{"formula": "MgRu₂Sb", "sg": "Fm-3m", "xc": "r2SCAN meta-GGA", "net magnetization [μB per atom]": 0.00}
{"formula": "La₅Si₂Te₂", "sg": "Cmce", "xc": "r2SCAN meta-GGA", "largest atomic magnetic moment [μB]": 0.47, "μ_0M_s [T]": 0.00, "absolute spin polarisation at the Fermi level [%]": 0.00, "energy of the lowest non-ferromagnetic order relative to the ferromagnetic state [meV per magnetic atom]": -40}
{"formula": "ordered CuGaSe₁.₅S₀.₅", "sg": "C2", "xc": "r²SCAN, of the electrons alone, at long wavelengths", "birefringence δ": 0.034, "optical index n": 2.985}
{"formula": "Y₂InN", "sg": "P6₃/mmc", "xc": "r2SCAN meta-GGA", "root-mean-square band velocity at E_F [10⁵ m/s]": 4.92, "a-axis plasma frequency [eV]": 4.70, "ω_p,b [eV]": 4.70, "c-axis plasma energy ħω_p [eV]": 2.05}
{"formula": "Sc₄Bi₃Se", "sg": "Cmmm", "xc": "Ziman's formula (on r²SCAN's electron-phonon coupling, with PBEsol's spin-orbit correction)", "temperature coefficient of resistivity (TCR) due to electron-phonon scattering at 300 K [% per K]": 0.359}
{"formula": "ordered AgHg₁.₅Cd₀.₅GaS₄", "sg": "P1", "xc": "HSE06 hybrid DFT", "calculated bandgap energy [eV]": 1.48}
{"formula": "Sc₃Sb₂Te", "sg": "I4/mmm", "xc": "Ziman's formula (on r²SCAN's electron-phonon coupling, with PBEsol's spin-orbit correction)", "relative increase in electron-phonon resistivity with temperature at 300 K in r²SCAN (spin-orbit correction included, if any) [% per K]": 0.364}
{"formula": "monoclinic HfMo₂O₈", "sg": "C2/c", "xc": "r²SCAN+rVV10", "ρ_calc [g/cm3]": 5.91, "formation energy with respect to competing phases [meV/atom]": -4, "cohesive energy of the solid [eV per atom]": 6.35}
{"formula": "BaAs₈", "sg": "P-1", "case": "(101) facet", "xc": "r2SCAN meta-GGA", "γ_surf [J m⁻²]": 0.42}
{"formula": "Y₆PtS₅", "sg": "C2/m", "case": "(10-1) facet", "xc": "r2SCAN meta-GGA", "workfunction [eV]": 2.73}
{"formula": "Ga₃PSe₃", "sg": "R3m", "xc": "HSE06 hybrid DFT", "HSE06 hole complexity factor": 2.8, "m_h* in the lightest direction (HSE06) [m₀]": 0.17, "largest principal hole effective mass (HSE06) [m₀]": 1.63, "minimum vertical separation between the two highest valence bands near the VBM (HSE06) [eV]": 0.26, "assured hole complexity factor calculated with the HSE06 hybrid functional": 1.7, "assured HSE06 hole DOS effective mass [m₀]": 0.75}
{"formula": "SrSCl", "sg": "Immm", "xc": "r²SCAN+U", "shear modulus G [GPa]": 14, "tensile modulus [GPa]": 37}
{"formula": "Lu₄AgHg₃", "sg": "I4/mmm", "xc": "r²SCAN+rVV10", "shear modulus G [GPa]": 37, "tensile modulus [GPa]": 97}
{"formula": "Pb₂Cu(PO₄)₂", "sg": "P-1", "xc": "r²SCAN+U", "average volume per atom [Å³ per atom]": 14.8}
{"formula": "CoAs2", "sg": "P21/c", "xc": "r²SCAN+rVV10", "ρ_calc [g/cm3]": 7.61, "formation energy with respect to competing phases [meV/atom]": -31, "cohesive energy of the solid [eV per atom]": 4.01, "measured": "density 7.2 g/cm³"}
{"formula": "PdSnSe₂", "sg": "R-3m", "case": "spin-orbit: if heavy", "xc": "the bands' velocities (r²SCAN, with PBEsol's spin-orbit correction)", "r2SCAN plasma energy including any spin-orbit correction [eV]": 6.09}